Relaxed structures from a DFT study of interstitial C near the interface of SiO2 on the polar faces of 4H-SiC (model 3)

They can include metastable forms and reference structures, such as a clean host or a free molecule. Learned potentials proposed many of the starting structures, and made any amorphous part.

A periodic cell (C183H16O124Si238, charge +2), relaxed in HSE06:
561
Lattice="10.6704 11.089 0 -11.524 11.089 0 -0.2774 0.1456 26.3739" pbc="T T T"
C 4.157 4.464 0.53
C 3.283 7.48 0.551
C 3.686 15.572 0.619
C 2.851 18.557 0.589
C 1.961 2.172 0.734
C -0.97 3.007 0.731
C 1.157 5.204 0.697
C -5.583 9.625 0.685
C 5.507 9.65 0.675
C -11.484 11.137 0.746
C -3.485 11.861 0.678
C 7.609 11.876 0.667
C -6.481 12.592 0.685
C 4.601 12.611 0.715
C -1.387 14.091 0.735
C -4.37 14.842 0.655
C 6.699 14.844 0.691
C -1.817 5.955 0.776
C -4.79 6.696 0.773
C 6.318 6.707 0.753
C 0.334 8.168 0.774
C -2.582 8.968 0.816
C 8.513 8.971 0.815
C -8.681 10.402 0.829
C 2.416 10.418 0.83
C -0.384 11.136 0.756
C 1.531 13.267 0.758
C 0.727 16.303 0.753
C -2.225 17.05 0.798
C -0.092 19.255 0.793
Si 2.902 5.7 1.143
Si -7.796 13.821 1.193
Si 3.286 13.836 1.249
Si 0.727 3.485 1.319
Si -2.258 4.231 1.319
Si -0.117 6.439 1.3
Si -3.078 7.196 1.344
Si -6.09 7.927 1.306
Si 5.017 7.942 1.278
Si 2.038 8.661 1.32
Si -6.904 10.867 1.273
Si 4.191 10.884 1.286
Si -1.751 12.345 1.277
Si 9.346 12.344 1.272
Si -4.777 13.105 1.294
Si 6.31 13.109 1.313
Si 0.302 14.583 1.344
Si -2.667 15.324 1.316
Si -5.658 16.056 1.265
Si 5.411 16.06 1.311
Si 2.437 16.821 1.271
Si -3.49 18.288 1.347
Si -0.868 9.442 1.402
Si -3.921 10.17 1.368
Si 7.179 10.18 1.357
Si -0.531 17.54 1.37
Si 1.605 19.737 1.367
Si -1.294 20.529 1.404
Si -9.896 11.623 1.613
Si 1.198 11.633 1.624
C 2.946 5.664 3.035
C -7.787 13.828 3.133
C 0.748 3.494 3.224
C -2.243 4.233 3.219
C -0.099 6.442 3.211
C -3.079 7.206 3.232
C -6.089 7.931 3.203
C 5.008 7.938 3.19
C 2.046 8.651 3.239
C -3.928 10.152 3.242
C 7.165 10.159 3.235
C -6.924 10.874 3.191
C 4.164 10.88 3.206
C -1.791 12.357 3.203
C 9.302 12.36 3.199
C -4.789 13.1 3.188
C 6.299 13.104 3.204
C 3.294 13.845 3.175
C 0.322 14.582 3.236
C -2.663 15.317 3.212
C -5.648 16.051 3.166
C 5.428 16.062 3.203
C 2.456 16.814 3.184
C -3.509 18.3 3.232
C -0.917 9.417 3.291
C -0.525 17.545 3.254
C 1.613 19.75 3.257
C -1.347 20.512 3.282
C -9.908 11.627 3.406
C 1.191 11.623 3.417
Si 1.664 6.871 3.527
Si 2.477 3.965 3.769
Si -0.536 4.725 3.845
Si -3.529 5.468 3.836
Si 4.61 6.196 3.769
Si -4.381 8.426 3.846
Si 6.727 8.43 3.84
Si -5.222 11.378 3.839
Si 5.876 11.382 3.845
Si -3.082 13.593 3.831
Si 8.011 13.59 3.833
Si -6.077 14.33 3.795
Si 5.007 14.34 3.823
Si 2.03 15.089 3.833
Si -3.937 16.556 3.822
Si 4.151 17.298 3.836
Si 0.31 1.782 3.898
Si -1.377 7.692 3.861
Si -7.356 9.16 3.858
Si 3.744 9.164 3.853
Si 0.765 9.885 3.936
Si 8.88 10.647 3.868
Si -2.222 10.651 3.873
Si -8.174 12.118 3.867
Si 2.918 12.138 3.889
Si -0.118 12.882 3.906
Si -0.957 15.823 3.859
Si 1.182 18.03 3.871
Si -1.797 18.783 3.876
Si 0.341 20.968 3.939
C 1.889 6.618 5.37
C 2.473 3.943 5.698
C -3.529 5.474 5.735
C 4.619 6.208 5.691
C -4.399 8.434 5.741
C 6.708 8.428 5.736
C -5.228 11.38 5.734
C 5.875 11.384 5.74
C -3.09 13.602 5.73
C 8.007 13.597 5.733
C -6.078 14.336 5.702
C 5.013 14.344 5.723
C 2.032 15.093 5.736
C -3.936 16.563 5.721
C 4.153 17.304 5.732
C 0.316 1.791 5.779
C -0.529 4.754 5.759
C -1.432 7.721 5.765
C -7.367 9.168 5.753
C 3.719 9.18 5.768
C 0.727 9.966 5.82
C 8.864 10.647 5.761
C -2.24 10.655 5.766
C -8.195 12.112 5.757
C 2.899 12.143 5.777
C -0.119 12.9 5.786
C -0.954 15.836 5.752
C 1.179 18.042 5.763
C -1.811 18.788 5.766
C 0.328 20.99 5.813
C 1.252 7.328 6.178
Si -4.796 13.102 6.344
Si -5.618 16.049 6.338
Si 0.754 3.502 6.389
Si -2.262 4.228 6.363
Si 3.076 5.522 6.411
Si -3.152 7.204 6.375
Si -6.103 7.934 6.375
Si 5.014 7.939 6.376
Si -0.983 9.443 6.431
Si 7.156 10.148 6.371
Si -3.953 10.151 6.373
Si -6.926 10.879 6.38
Si 4.183 10.924 6.393
Si -9.917 11.636 6.4
Si 1.173 11.709 6.416
Si -1.819 12.383 6.386
Si 9.282 12.368 6.383
Si 6.292 13.113 6.353
Si -7.759 13.81 6.36
Si 3.312 13.876 6.376
Si 0.327 14.622 6.389
Si -2.654 15.331 6.354
Si 5.425 16.071 6.355
Si 2.453 16.814 6.379
Si -0.527 17.56 6.388
Si -3.517 18.291 6.363
Si 1.607 19.758 6.41
Si -1.384 20.504 6.41
Si -0.384 6.431 6.536
Si 2.061 8.971 6.573
C -2.235 4.249 8.242
C 2.87 5.732 8.244
C -4.807 13.107 8.224
C 6.291 13.109 8.231
C -7.793 13.859 8.238
C -2.656 15.34 8.232
C -5.666 16.075 8.221
C 5.429 16.076 8.238
C -3.515 18.294 8.243
C 0.758 3.514 8.268
C -3.098 7.205 8.257
C -6.097 7.935 8.26
C 5.004 7.935 8.254
C -0.96 9.425 8.311
C -3.947 10.141 8.257
C 7.152 10.141 8.254
C -6.939 10.891 8.259
C 4.159 10.902 8.272
C -9.923 11.644 8.291
C 1.174 11.66 8.308
C -1.812 12.373 8.258
C 9.286 12.37 8.254
C 3.302 13.868 8.255
C 0.329 14.612 8.275
C 2.45 16.817 8.267
C -0.522 17.569 8.275
C 1.602 19.766 8.296
C -1.384 20.511 8.298
C -0.131 6.472 8.354
C 2.036 8.724 8.387
Si -4.367 14.839 8.831
Si 6.716 14.841 8.842
Si 2.038 2.276 8.919
Si -0.959 2.999 8.879
Si 4.161 4.476 8.896
Si 1.167 5.224 8.925
Si -1.852 5.968 8.936
Si -4.808 6.715 8.877
Si 6.311 6.713 8.865
Si 3.317 7.451 8.936
Si -2.669 8.92 8.934
Si -5.66 9.657 8.888
Si 5.445 9.665 8.89
Si -8.644 10.401 8.917
Si 10.558 11.146 8.931
Si -0.542 11.161 8.945
Si -3.52 11.872 8.864
Si 7.578 11.872 8.864
Si -6.52 12.62 8.87
Si 4.576 12.639 8.881
Si 1.608 13.392 8.932
Si -1.381 14.098 8.877
Si 3.717 15.585 8.895
Si 0.748 16.337 8.918
Si -2.227 17.071 8.879
Si 2.87 18.531 8.927
Si -0.103 19.288 8.947
Si -3.083 20.005 8.92
Si 0.306 8.219 8.995
Si 2.465 10.46 8.98
C -3.942 3.757 10.699
C -4.788 6.719 10.748
C -3.527 11.86 10.73
C 7.571 11.861 10.73
C -6.537 12.627 10.748
C -4.369 14.847 10.688
C -5.212 17.807 10.735
C -0.12 0.069 10.835
C -0.954 2.997 10.751
C 4.137 4.493 10.773
C 1.172 5.248 10.81
C -1.797 5.985 10.795
C 3.291 7.435 10.83
C -2.648 8.907 10.839
C -5.661 9.652 10.767
C 5.435 9.654 10.767
C -8.648 10.41 10.806
C 2.451 10.427 10.845
C -0.547 11.16 10.848
C 4.562 12.63 10.758
C -9.484 13.382 10.82
C 1.612 13.388 10.833
C -1.381 14.085 10.75
C 3.711 15.584 10.782
C 0.743 16.338 10.812
C -2.211 17.077 10.758
C 2.864 18.526 10.832
C -3.074 19.996 10.827
C 0.327 8.218 10.887
C -0.096 19.304 10.862
Si -2.228 4.241 11.324
Si -5.232 4.989 11.309
Si -4.809 13.113 11.277
Si 6.291 13.113 11.284
Si -2.649 15.341 11.304
Si -5.652 16.078 11.299
Si 0.733 3.517 11.414
Si -6.084 7.923 11.394
Si 5.021 7.922 11.39
Si -3.953 10.143 11.39
Si 7.151 10.141 11.385
Si -6.932 10.895 11.391
Si 4.174 10.903 11.408
Si -9.924 11.651 11.436
Si -1.867 12.39 11.432
Si 9.234 12.383 11.428
Si 0.303 14.615 11.415
Si -3.504 18.251 11.432
Si 2.867 5.706 11.483
Si -0.096 6.481 11.48
Si -3.091 7.165 11.456
Si -9.054 8.702 11.494
Si 2.046 8.707 11.51
Si -0.96 9.449 11.534
Si 1.168 11.667 11.459
Si -7.769 13.868 11.469
Si 3.329 13.877 11.478
Si 2.437 16.798 11.481
Si -0.519 17.574 11.465
Si -1.38 20.531 11.514
C -2.194 4.259 13.137
C -5.246 4.995 13.118
C -4.815 13.094 13.081
C 6.284 13.092 13.088
C -2.623 15.352 13.12
C -5.676 16.084 13.107
C 0.703 3.529 13.286
C -6.076 7.888 13.262
C 5.023 7.889 13.256
C -3.963 10.117 13.259
C 7.136 10.116 13.253
C -6.91 10.892 13.27
C 4.189 10.893 13.28
C -9.924 11.689 13.313
C 1.171 11.694 13.331
C 9.178 12.399 13.348
C 0.273 14.619 13.289
C 2.859 5.684 13.428
C -0.067 6.496 13.387
C -3.078 7.114 13.37
C -9.021 8.733 13.422
C 2.079 8.733 13.432
C -1.923 12.401 13.352
C -7.734 13.879 13.44
C 3.364 13.882 13.448
C 2.431 16.774 13.434
C -0.494 17.588 13.379
C -3.503 18.202 13.351
C -0.948 9.471 13.482
C -1.375 20.558 13.467
Si 0.233 1.805 13.836
Si -4.366 8.36 13.846
Si 6.738 8.358 13.834
Si -5.204 11.432 13.771
Si 5.897 11.429 13.771
Si -0.199 12.9 13.846
Si -3.251 13.756 13.848
Si -2.822 2.66 13.859
Si -0.589 4.768 13.896
Si -3.569 5.269 13.881
Si 4.629 6.147 13.856
Si -8.17 12.12 13.913
Si 2.929 12.126 13.923
Si -5.88 14.399 13.876
Si 5.217 14.398 13.884
Si -1.02 15.862 13.885
Si -3.994 16.361 13.866
Si 4.2 17.234 13.864
Si 2.384 3.92 14.036
Si 1.647 7.006 14.039
Si -1.39 7.693 14.02
Si -7.247 9.17 13.961
Si 3.856 9.17 13.966
Si -2.328 10.671 13.999
Si 8.774 10.668 13.991
Si 1.953 15.013 14.041
Si 1.219 18.098 14.037
Si -1.816 18.782 14.007
Si -10.296 10.004 14.06
Si 0.802 10.008 14.076
C -3.943 3.735 15.097
C -4.37 14.83 15.085
O 0.083 1.885 15.444
O 6.024 11.649 15.38
O -5.066 11.662 15.381
O -0.893 4.843 15.522
O -6.241 5.936 15.469
O 4.852 5.944 15.46
H -1.404 7.663 15.5
O -4.398 8.258 15.466
O 6.708 8.254 15.454
O -8.11 11.937 15.531
O 2.991 11.944 15.541
O -0.352 12.972 15.453
O -1.335 15.929 15.509
H -1.84 18.756 15.488
O 4.236 9.144 15.589
O -6.87 9.153 15.585
O -2.645 10.676 15.627
O 8.456 10.682 15.62
O 2.045 3.642 15.661
O 1.771 7.207 15.669
O -10.095 10.259 15.7
O 1.013 10.259 15.714
O 1.612 14.73 15.665
O 1.347 18.305 15.668
H -3.943 3.728 16.181
H -4.367 14.826 16.17
Si 7.111 11.104 16.444
Si 1.009 2.658 16.512
Si -5.554 8.748 16.488
Si 5.558 8.743 16.484
Si -3.988 11.105 16.451
Si 0.574 13.75 16.518
Si -9.136 11.264 16.586
Si 1.967 11.273 16.598
Si -0.581 4.894 17.109
Si 4.714 6.047 17.059
Si -1.023 15.988 17.095
Si 4.28 17.134 17.068
Si 1.868 6.767 17.226
Si 1.434 17.855 17.224
O 6.308 9.948 17.265
O -4.807 9.956 17.267
O -9.826 12.545 17.322
O 1.267 12.551 17.329
O 7.476 12.297 17.444
O 0.006 3.44 17.506
O 0.596 5.881 17.493
O 3.181 5.884 17.475
O -5.895 7.534 17.493
O 5.222 7.529 17.491
O -3.596 12.28 17.463
O -0.433 14.537 17.503
O 0.152 16.978 17.473
O 2.743 16.964 17.471
O -8.395 10.531 17.802
O 2.724 10.55 17.81
O -6.012 15.945 17.771
O 5.081 15.951 17.795
O -1.759 5.499 18.041
O -2.207 16.6 18.016
O 1.835 7.864 18.408
O 1.401 18.935 18.423
Si 7.182 12.751 18.944
Si -3.906 12.758 18.953
O -4.48 14.264 18.977
O 6.629 14.267 18.998
Si -5.792 15.183 19.176
Si 5.32 15.194 19.201
O -0.573 7.663 19.418
Si -8.523 10.532 19.416
Si 2.604 10.539 19.424
Si -1.896 17.363 19.442
O -1.012 18.737 19.432
Si -1.469 6.297 19.452
O -7.047 14.251 19.59
O 4.065 14.271 19.639
Si 0.923 8.233 19.709
O -4.973 11.772 19.68
O 6.103 11.776 19.671
O 8.582 12.646 19.747
Si 0.487 19.304 19.722
O -9.939 9.825 19.837
O 1.182 9.838 19.836
O -2.519 12.717 19.786
O -7.267 9.627 19.91
O 3.858 9.617 19.902
O -2.921 6.736 19.98
O -8.465 12.03 20.041
O -3.34 17.764 20.021
O 2.668 12.031 20.064
O -5.077 5.226 20.327
O -5.538 16.297 20.313
O -1.099 16.254 20.332
O -0.711 5.218 20.407
O -5.23 7.88 20.492
O 5.89 7.852 20.537
Si -7.673 13.269 20.725
Si -4.316 6.581 20.763
Si 3.445 13.273 20.764
Si -4.745 17.617 20.791
Si -6.323 8.946 21.028
Si 4.796 8.938 21.03
O 1.369 7.629 21.155
O 0.941 18.709 21.171
Si -5.239 11.697 21.286
Si 5.87 11.693 21.282
Si 8.663 12.716 21.351
Si -2.474 12.805 21.391
O -6.498 12.637 21.644
O -5.514 10.168 21.739
O 5.604 10.163 21.735
O 4.625 12.636 21.674
O -8.601 14.154 21.701
O -1.574 3.1 21.778
Si -0.733 4.462 21.83
O 2.518 14.136 21.76
O -2.116 14.303 21.835
Si -1.153 15.595 21.802
O -7.28 8.138 22.04
O 3.817 8.159 22.043
O 9.696 11.65 21.975
O -1.4 11.781 22.02
O -3.922 12.339 21.978
O 7.202 12.318 21.956
O 2.826 5.718 22.071
O 2.382 16.784 22.093
O -3.966 6.425 22.339
Si 2.483 7.289 22.274
Si 2.056 18.36 22.29
O 0.722 4.186 22.443
O 0.28 15.223 22.415
O -4.409 17.399 22.367
Si 2.325 4.269 22.581
Si 1.876 15.339 22.614
O -1.834 16.698 22.75
O -1.514 5.405 22.859
O 8.81 9.548 23.273
O -2.352 9.668 23.279
Si -2.868 6.004 23.431
Si 9.516 10.997 23.43
Si -3.244 17.034 23.414
Si -1.594 11.088 23.453
O 2.032 7.604 23.84
O 1.62 18.659 23.863
O -11.214 11.026 24.112
O -0.124 11.044 24.124
O 2.772 4.179 24.155
O 2.258 15.273 24.206
O -2.356 7.29 24.252
Si -2.999 8.732 24.424
O 8.588 11.833 24.446
O -2.941 18.3 24.352
Si -3.455 19.797 24.435
O -3.486 5.044 24.549
O 6.46 8.687 24.519
O -2.484 11.944 24.489
O -6.159 15.303 24.545
O -3.627 15.874 24.451
O -4.599 8.568 24.566
O 4.098 6.423 24.739
O -7.099 9.061 24.696
O 3.965 9.14 24.682
O -5.098 11.04 24.675
O 5.917 11.174 24.692
O -4.469 13.456 24.682
O 6.853 13.575 24.669
O 4.804 15.089 24.653
O 3.677 17.446 24.777
Si 3.973 4.829 25.04
Si -7.902 7.689 25.048
Si 3.189 7.747 25.011
Si 3.475 15.866 25.115
Si -5.68 9.624 25.204
Si 5.382 9.72 25.185
Si -3.93 12.051 25.198
Si 7.179 12.097 25.18
Si -4.721 14.944 25.165
Si 6.311 14.969 25.21
Si -10.7 11.478 25.559
Si 0.397 11.492 25.569
O 1.357 1.964 25.714
O 0.94 13.057 25.734
O -2.521 9.403 25.812
O 8.571 9.38 25.809
O -9.348 10.555 25.798
O 1.749 10.563 25.801
H -1.221 3.174 26.007
H 0.792 5.315 25.975
H 6.063 6.87 26.032
H -6.74 12.71 25.961
H 4.326 12.74 25.99
H -1.627 14.261 26.012
H 0.397 16.441 26.029
H -2.092 6.114 26.06
H -5.048 6.838 26.053
H 0.045 8.343 26.051
H -2.473 17.217 26.083
H -0.372 19.41 26.07
